Calculated properties

formula & space group & system & functional & remark & result \\
\hline
amorphous Ga-Zn-O with Ga:Zn = 2:1 & - & Ga atom (bonded to 5 O at 1.84 to 2.34 Å), defect-free, quenched sample 5 & HSE06 on r2SCAN geometries & such values missed their lab check; a learned potential made the glass & quadrupole coupling C_Q of ⁷¹Ga 26.8 MHz \\
alpha-quartz silicon dioxide & P3_221, trigonal & aluminum-gallium pair (AlSi–GaSi), charge -1, spin 1/2, about C1 symmetry, nucleus: Al with 4 O at 1.70 to 1.82 Å, part of the defect, 1.82 Å from the atom with the most spin & r2SCAN on HSE06 geometries & the isotropic part lacks core polarization & isotropic ²⁷Al hyperfine coupling a -26.8 MHz; axial ²⁷Al hyperfine coupling b (A∥ = a + 2b) 1.01 MHz \\
Sb_5 cluster on the clean InP(110) surface & - & lowest heaped or upright form & r2SCAN+rVV10 & - & shortest Sb-Sb distance within the cluster 2.85 Å; shortest distance to a surface P atom 2.51 Å; net Bader charge on the cluster 0.39 e; net Hirshfeld spin moment on the cluster 0.1 μB; adhesion energy against the free cluster frozen in this shape (positive if bound) 5.48 eV \\
monoclinic hafnium dioxide & P2_1/c, monoclinic & barium-vacancy pair (BaHf–VO), charge -1, spin 1/2, on the O site with 3 Hf at a mean 2.08 Å, about C1 symmetry, nucleus: O with 4 Hf at 2.07 to 2.25 Å, 5.52 Å from the atom with the most spin & r2SCAN on HSE06 geometries & the sign means little, as η is near 1 & quadrupole coupling eQVzz/h of ¹⁷O 0.86 MHz \\
otherwise H-terminated Ge(001)-(2×1) & - & reaction C2H5* → H* + C2H4(g) (β-hydride elimination; the group's β H atom goes to the Ge atom that bore the alkyl) at the two atoms of one dimer (Ge-C2H5 and Ge-H), 2.56 nm² cell & r2SCAN+rVV10 & not checked against measurements; other bonds change too & reaction energy (to the separated products) 2.74 eV; reaction energy (to the adsorbed products, before desorption) 2.57 eV; desorption energy of the gaseous product 0.16 eV \\
H_i in a-In-Si-Zn-O (In:Si:Zn = 3:1:2) & - & charge -1, with H bonded to In at 1.86 Å, In at 2.19 Å, and 2.62 Å from the nearest O & DFT-r2SCAN & a learned potential made the glass; this method's wavenumbers just missed their lab check & highest harmonic wavenumber of H 1274 cm-1; Bader charge of H -0.42 e \\
m-zirconium oxide & - & carbon-germanium pair (CO–GeZr), in its lowest form at each charge & DD-r2SCAN & its two charges lie on unlike sites or axes; not checked against measurements & transition level above valence band (+2/-2) 3.67 eV; pressure coefficient of the transition level's height above the valence band (+2/-2) 6 meV/GPa; pressure coefficient of the transition level's depth below the conduction band (+2/-2) -4 meV/GPa \\
gas-phase dissociative ionization e⁻ + Zr(tBu)(OMe)3 → Zr(OMe)3⁺ + tBu + 2 e⁻ & - & - & r2SCAN-D4//ωB97X-D3(BJ) & not checked against measurements & thermochemical threshold energy at 0 K 8.19 eV \\
gaseous IrH(PF3)4 & - & name: hydridotetrakis(trifluorophosphine)iridium & G0W0@ωB97X-D3(BJ)//ωB97X-D3(BJ) & not checked against measurements & binding energy of occupied level 7 (counted from the highest, with levels of like energy grouped) 16.2 eV; binding energy of occupied level 8 (counted from the highest, with levels of like energy grouped) 16.4 eV; binding energy of occupied level 9 (counted from the highest, with levels of like energy grouped) 16.9 eV; binding energy of occupied level 10 (counted from the highest, with levels of like energy grouped) 17.6 eV; binding energy of occupied level 11 (counted from the highest, with levels of like energy grouped) 18.0 eV; binding energy of occupied level 12 (counted from the highest, with levels of like energy grouped) 18.9 eV \\
atomic H adsorbed on Al-terminated Al3Ti(110) precovered with 17.1 Al per nm² & - & 1.4 nm² cell & RPBE//rev-vdW-DF2 & the same calculation in rev-vdW-DF2 missed its lab check on clean surfaces & formation energy (against H2(g)) 0.16 eV; change in adsorption energy from the clean surface (positive if weaker) 0.15 eV \\
Si(110), with one H on each top Si atom & - & etch step (*Si)(*SiH)2SiBr + HBr(g) → (*SiH)2SiBr2 + *SiH (HBr breaking the Si-Si back bond), 1.25 nm² cell & r2SCAN+rVV10 & this method missed its lab check on barriers & activation barrier (from the adsorbed state) 2.32 eV; transition-state energy (relative to the separated reactants) 2.12 eV; reverse barrier 2.55 eV \\
clean wurtzite ZnO(10-10) & - & ordered monolayer of the carboxylic acid C7H6O2 (R-COOH → RCOO* + H*, R = phenyl, H* on a surface anion), 2.39 molecules per nm², 2 per cell & rev-vdW-DF2 & - & mean number of bonds to the surface 2 per molecule; mean bond length from the molecule's O to the surface's Zn 2.01 Å \\
Cl/Si0.5Ge0.5(100)-(2×1) at a coverage of one Cl on each dimer atom & - & etch step (*Si)2SiCl2 + HCl(g) → (*Si)SiCl3 + *SiH (HCl breaking the Si-Si back bond; once the site has reacted with 1 Cl2), at the Si that starts bonded to Cl at 2.04, Cl at 2.06, Si at 2.33 and Si at 2.33 Å, whose 2.33 Å bond breaks, 1.22 nm² cell & r2SCAN+rVV10 & this method missed its lab check on barriers; includes the strain of a crowded layer; one random arrangement of the alloy & activation barrier (from the adsorbed state) 1.76 eV; transition-state energy (relative to the separated reactants) 1.58 eV; reverse barrier 2.39 eV; overall barrier (largest rise from any state to a later one) 1.76 eV \\
reaction Rh(CH2CHCH2)(CO)2* → Rh(CH2CHCH2)(CO)* + CO* on Al/Rh-terminated RhAl(110) precovered with 7.9 H per nm² & - & 1.01 nm² cell & RPBE//rev-vdW-DF2 & - & activation barrier from the adsorbed reactant 0.37 eV; energy of the transition state relative to the gas-phase reactant -0.26 eV; energy of the transition state less that on the clean surface, both relative to the gas 1.00 eV \\
clean Rh(111) single-crystal surface & - & ordered monolayer of the amine C18H39N (R-NH2 → RNH2*, R = octadecyl) & rev-vdW-DF2 & this kind of calculation missed its lab check & packing density with the lowest energy per molecule (out of 4.02, 4.6 and 5.36) 4.02 molecules/nm² \\
interstitial Mo in amorphous ZrSiO4 & - & Fermi level at mid-gap & r2SCAN+rVV10 on r2SCAN geometries & not checked against measurements; a learned potential made the glass; a higher charge may be more stable & most stable charge state 2 e \\
C_O with added H near the a-HfO2/a-InGaZnO4 interface & - & 0.9 Å into the amorphous InGaZnO4 from interface 1 & DFT-r2SCAN & one site in one model; one charge is only metastable; includes a wider rearrangement of the stack; the same calculation in HSE06 missed its lab check & transition level above valence band of amorphous InGaZnO4 (+1/0) 2.67 eV \\
heterostructure of SiO2 on 4H-SiC with (1-100) substrate orientation & - & O atom (bonded to 2 Si at 1.64 to 1.75 Å with an angle of 106°; 3.0 Å from the defect's centre; 2.1 Å into the amorphous SiO2 from the interface) at interstitial H (charge -1; 1.2 Å into the amorphous SiO2 from the interface) in a stack & HSE06 ΔSCF & atoms' shifts narrowly missed their lab check; one small model of the interface; its carriers may lie in a trap of the stack's own; atoms move off their sites; the H stays a proton, with its electrons on the stack's own atoms & core-level O 1s binding-energy shift (relative to the same atom without the defect) -1.89 eV \\
hydroxylated α-Al2O3(0001), with 15.3 bridging OH per nm² & - & C atom (bonded to 3 H and C; one of 6 alike) of intact adsorbed Al(OiPr)3, coverage 0.73 per nm² & r2SCAN+rVV10 & - & bond length C-H 1.09 Å; bond length C-C 1.52 Å; height above the adsorbate-free surface's top heavy atom 3.5 Å \\
uncovered (111) face of aluminum & - & surface Al atom (bonded to 9 Al, and to Ga of the adsorbate; 0.1 Å above the adsorbate-free surface's top heavy atom; one of 3 alike) beside reacted GaEt3 (split into C4H10Ga (on Al) and C2H5 (on Al)), coverage 0.91 per nm² & RPBE ΔSCF on r2SCAN+rVV10 geometries & its lab check passed, but had no case like this; other products may be lower & core-level Al 2p3/2 binding energy (from the Fermi level, calibrated to one measured line) 72.60 eV; core-level Al 2p3/2 binding-energy shift (relative to the substrate's own line) -0.04 eV \\
c-boron monoarsenide & - & vacancy-hydrogen pair (V_B–H_i), charge -2, nearly C3v symmetry, local vibrational mode: the only one, mainly a stretch of As-H & DFT-r2SCAN & the structure may be metastable in r2SCAN; may depend on the cell's size and k-points; the curve has a second well; the neighbours' giving way would lower it by roughly 1% & anharmonic fundamental wavenumber (along this mode alone) 1802 cm-1; anharmonic first-overtone wavenumber 3320 cm-1; anharmonic fundamental wavenumber (with D in place of H) 1333 cm-1; anharmonic H/D wavenumber ratio 1.352; anharmonic change of the wavenumber (from the harmonic one) -10.7 % \\
hafnium zirconate & Pc, monoclinic & fluorine-tungsten pair (FO–WHf), polar orthorhombic phase, Hf and Zr in alternate (001) planes, charge -1, spin 1, on the O site with 2 Hf and 1 Zr at a mean 2.11 Å, about C1 symmetry, nucleus: Hf with 7 O at 2.06 to 2.21 Å, 3.18 Å from the atom with the most spin & PBEsol on HSE06 geometries & hardly checked against measurements for such a metal; the isotropic part lacks core polarization & isotropic ¹⁷⁷Hf hyperfine coupling a 4.34 MHz; axial ¹⁷⁷Hf hyperfine coupling b (A∥ = a + 2b) 0.69 MHz \\
amorphous In-Ga-Zn oxide (In:Ga:Zn = 3:1:1) & - & In atom (bonded to 5 O; 3.26 Å from the defect) at an O vacancy with one H 2.7 Å away (charge -1; as H on metal; the missing O was bonded to 2 In and 1 Ga; the metals nearest to the vacant site are In at 1.5 Å, Ga at 1.7 Å, In at 2.9 Å, Zn at 3.2 Å and In at 3.3 Å) & DFT-r2SCAN & not checked against measurements; a learned potential made the glass; metals trap two of the electrons, and in HSE06 such forms are almost never as stable as charge +1; includes a lasting rearrangement of the glass; without the cell's charged background, about 0.2 eV higher per unit of positive charge; with the core hole its sign may differ & initial-state In 1s binding-energy shift (relative to its element's mean in the defect-free film) -0.01 eV; initial-state In 1s binding-energy shift (relative to the same atom without the defect) -0.16 eV \\
HfSiO4 & I41/amd & Au on Hf's site & DFT-r2SCAN & the spin is unsure & local moment on the Au atom (charge 0, in its PAW sphere) 0.36 μB; local moment on the Au atom (charge -2, in its PAW sphere) 0.65 μB \\
monolayer SiTe in the SnS structure & - & relaxed from a polar start & DFT-PBEsol & not checked against measurements; another form is lower than the polar one & valence band maximum relative to the vacuum above -3.579 eV; conduction band minimum relative to the vacuum above -3.395 eV \\
gas-phase abstraction by OH from the copper aminoalkoxide Cu(dmap)2, yielding Cu(CH3N(CH3)CH2C(CH3)O)(dmap) and H2O & - & dmap: 1-dimethylamino-2-propoxide & ωB97X-D3(BJ) & spin-contaminated & activation entropy at 298 K and 1 bar (from separated reactants, singlet path) -155.7 J/(mol K); zero-point contribution to the activation enthalpy (from separated reactants, singlet path) 2.3 kJ/mol \\
amorphous mixed oxide of indium, gallium and zinc in the atomic proportions 1:1:4 & - & Zn atom (bonded to 5 O; to 4 O without the defect; 2.53 Å from the defect) at interstitial H (charge -1; as H on metal; nearest metals Zn at 1.9 Å, In at 1.9 Å, Zn at 2.2 Å, Zn at 2.5 Å and Zn at 3.2 Å) & LAK on r2SCAN geometries & such values missed their lab check; a learned potential made the glass; usually not the lowest form at this charge; includes a lasting rearrangement of the glass & quadrupole coupling C_Q of ⁶⁷Zn -29.7 MHz \\
uncharged 180° domain wall in an SnS-type monolayer of SnGeS2 (Ge and S above, Sn and S below) & - & started on a row with a lower metal, two walls per 10 cells & DFT-PBEsol & not checked against measurements; the wall may be at a saddle, and functionals differ widely & wall energy (negative if stripes are preferred) 44.82 meV/Å; wall width (from the steepest gradient between rows) 5.0 Å; peak polar displacement between the walls as a share of the uniform layer's 1 \\
Al8SbAs7 & F-43m, cubic & substitutional ruthenium on the aluminum site (RuAl), an ordered alloy, on the 16e site with 3 As + 1 Sb neighbours at a mean 2.49 Å & DD-RSH-CAM & less sure for a partly filled d or f shell & transition level above valence band (+1/0) 0.74 eV; transition level below conduction band (+1/0) 1.04 eV; transition level above valence band (0/-1) 1.24 eV; transition level below conduction band (0/-1) 0.54 eV \\
platinum dialuminide & Fm-3m, cubic & fluorite-type structure, under a constant hydrostatic pressure of 8 GPa, in tension along [100], other stresses relaxed, stress and strain counted from the hydrostatic state & DFT-r2SCAN & past the first instability in r2SCAN & transverse strain (along [010], at 25% tensile strain) -8.8 %; transverse strain (along [010], at 27.5% tensile strain) -9.4 %; transverse strain (along [010], at 30% tensile strain) -10.0 %; transverse strain (along [010], at 32.5% tensile strain) -10.5 %; transverse strain (along [010], at 35% tensile strain) -10.9 %; transverse strain (along [010], at 37.5% tensile strain) -11.4 % \\
HfO2:Gd (Pca2₁, 6.25% cation-site substitution, 1.56% of O sites vacant for charge balance) & - & (001) film at +1% biaxial strain, one quasi-random Hf30Gd2O63 cell, uniform polarization reversal with oxygen crossing the cation planes, through Pbcm & DFT (LDA) & the same calculation in r2SCAN+rVV10 missed its lab check; real films switch at far lower fields & intrinsic coercive field from the path's steepest slope (forward) 18.2 MV/cm; intrinsic coercive field from the path's steepest slope (backward) 17.9 MV/cm \\
Ti(OiPr)4 adsorbed on bare GaN(10-10) & - & coverage 0.55 per nm², intact & r2SCAN+rVV10 & - & shortest bond from adsorbate Ti to surface N 2.00 Å; shortest bond from adsorbate O to surface Ga 1.89 Å; largest change in Ti-O bond length on adsorption 0.307 Å; largest change in C-O bond length on adsorption 0.044 Å \\